Computed values

Q: What does HSE06 ΔSCF on r2SCAN geometries give for a metal with a share of the trapped electrons at interstitial H (charge -1; with two electrons trapped on metals) in InGaZnO4 in a low-density amorphous state at 4.75 g/cm³ (remark: not checked against measurements; a learned potential made the glass; some sites may ionize in a larger cell; some sites aren't minima in HSE06; some sites include a lasting rearrangement of the glass; most sites are probably less stable than at charge +1)?
A: The 1σ spread of the Zn 2p core-level binding-energy shift over 8 sites where that atom is Zn is 0.25 eV.

Q: What does HSE06 ΔSCF on r2SCAN geometries give for a metal with a share of the trapped electrons at interstitial H (charge -1; with two electrons trapped on metals) in amorphous gallium-zinc oxide (1:5 Ga:Zn) (remark: not checked against measurements; a learned potential made the glass; most sites may ionize in a larger cell; most sites include a lasting rearrangement of the glass; most sites are probably less stable than at charge +1)?
A: The 1σ spread of the Zn 2p core-level binding-energy shift over 42 sites where that atom is Zn is 0.35 eV.